{"formula": "Pt(111) contact to ML WS₂", "xc": "r²SCAN+rVV10 with HSE06 band edges", "remark": "this method failed a lab check: a barrier's change between two contacts, against spectra", "n-SBH [eV]": 1.06, "p-SBH [eV]": 1.00}